[DFT-r2SCAN] Ga4B6O15 (R3): largest electro-optic tensor element rij = 0.99 pm/V, maximum electro-optic figure of merit n³r = 4.49 pm/V, largest n³r divided by the dielectric constant along the field = 0.74 pm/V